Compound  Case  Functional  Remark  Quadrupole coupling C_Q of ⁷¹Ga [MHz]  Field-gradient asymmetry η
amorphous InGaZnO4 cooled from the melt at 270 K/ps  Ga atom (bonded to 4 O; 3.14 Å from the defect) at an O vacancy holding one H (charge +1; as H on metal; the missing O was bonded to 1 In, 1 Ga and 2 Zn; nearest metals Zn at 1.6 Å, In at 2.2 Å, Zn at 2.6 Å, Ga at 3.1 Å and In at 3.4 Å)  DFT-r2SCAN  such values missed their lab check; a learned potential made the glass; includes a lasting rearrangement of the glass  -23.6  0.43